Calculated properties

crystal, symmetry, case, functional, remark, result
platinum cadmium carbide (PtCdC2), "P4/nmm, No. 129", at 5 GPa, PBE, -, D(E) averaged from about 0.2 eV below to about 0.2 eV above E_F 0.077 states/eV per atom
CdSnO2, P4/mmm, on the lattice of CdZnO2, PBEsol, -, D(E) averaged from about 0.2 eV below to about 0.2 eV above E_F 0.156 states/eV per atom; ⟨v_F⟩ 5.773 10⁵ m/s
Li2PdIn, F-43m, -, PBE, -, D(E) averaged from about 0.2 eV below to about 0.2 eV above E_F 0.384 states/eV per atom; ⟨v_F⟩ 8.659 10⁵ m/s
Fe3Co2Pd intermetallic, "P4/mmm, No. 123", on the lattice of Fe3Co2Ni, PBE, -, D(E) averaged from about 0.2 eV below to about 0.2 eV above E_F 0.965 states/eV per atom; spin polarization around the Fermi energy -73.57 %; largest atomic spin magnetic moment 2.748 Bohr magnetons
TaInS2, P-6m2, -, PBE, -, D(E) averaged from about 0.2 eV below to about 0.2 eV above E_F 0.314 states/eV per atom; ⟨v_F⟩ 5.076 10⁵ m/s
PtNiAl3 intermetallic, "P3m1, No. 156", "+3% biaxial strain in the (0001) plane, other dimensions held", PBEsol, -, D(E) averaged from about 0.2 eV below to about 0.2 eV above E_F 0.228 states/eV per atom
PdPtNi2 intermetallic, "Cmmm, No. 65", -, LDA, -, D(E) averaged from about 0.2 eV below to about 0.2 eV above E_F 1.661 states/eV per atom; ⟨v_F⟩ 2.525 10⁵ m/s; spin polarization around the Fermi energy -58.97 %; largest atomic spin magnetic moment 0.703 Bohr magnetons
strontium ruthenium niobium oxide (Sr2RuNbO6), "I4/m, No. 87", +1.5% biaxial strain in the (001) plane, PBE, -, D(E) averaged from about 0.2 eV below to about 0.2 eV above E_F 0.358 states/eV per atom; spin polarization around the Fermi energy -59.53 %; largest atomic spin magnetic moment 0.619 Bohr magnetons
WHfO4, Cmmm, on the lattice of WTiO4, r2SCAN, -, D(E) averaged from about 0.2 eV below to about 0.2 eV above E_F 0.550 states/eV per atom
tungsten titanium oxide (WTiO4), "Imm2, No. 44", +1.2% biaxial strain in the (001) plane, r²SCAN+D3(BJ)-ATM, -, D(E) averaged from about 0.2 eV below to about 0.2 eV above E_F 0.284 states/eV per atom
nickel tin antimonide (Ni3Sn2Sb2), "C2/m, No. 12", +1.5% shear strain between [010] and [100], AM05, -, D(E) averaged from about 0.2 eV below to about 0.2 eV above E_F 0.433 states/eV per atom
δ-titanium dihydride, -, -2.25% biaxial strain in the (110) plane, r2SCAN, -, D(E) averaged from about 0.2 eV below to about 0.2 eV above E_F 0.381 states/eV per atom; energy relative to the unstrained structure -0.958 meV/atom; ⟨σ_∥⟩ (tension positive) -1.720 GPa
titanium vanadium carbide (TiVC2), "R-3m, No. 166", +1% biaxial strain in the (11-20) plane, PBE, -, D(E) averaged from about 0.2 eV below to about 0.2 eV above E_F 0.436 states/eV per atom; ⟨v_F⟩ 3.938 10⁵ m/s; energy relative to the unstrained structure 3.538 meV/atom; ⟨σ_∥⟩ (tension positive) 5.899 GPa
NbVMn intermetallic, "Imma, No. 74", -, PBE, -, D(E) averaged from about 0.2 eV below to about 0.2 eV above E_F 1.002 states/eV per atom; spin polarization around the Fermi energy 26.05 %; largest atomic spin magnetic moment 0.816 Bohr magnetons
Nb6CoCu intermetallic, "Pm-3, No. 200", on the lattice of Mo6CoCu, LDA, "doubtful: the average over energy may be far from the value at the Fermi level itself, and can even change the other way", D(E) averaged from about 0.2 eV below to about 0.2 eV above E_F 0.899 states/eV per atom
α-tin, "Fd-3m, No. 227", -0.5% biaxial strain in the (111) plane, LDA, -, D(E) averaged from about 0.2 eV below to about 0.2 eV above E_F 0.062 states/eV per atom; energy relative to the unstrained structure 0.435 meV/atom; ⟨σ_∥⟩ (tension positive) -0.427 GPa